Simulation summary

CsAu2PS4 (C2); r2SCAN+rVV10; net magnetization 0.00 μ_B/atom